DFT results

* cubic indium(III) nitride, P-for-N substitution (P(N)), 1 in 16: DFT (PBEsol) substitution energy 0.48 eV
* Zn2CuMgSe4 (I-42m, No. 121): hybrid DFT (HSE06) (remark: doubtful: it includes the strain energy of another functional's geometry) energy of formation -0.74 eV/atom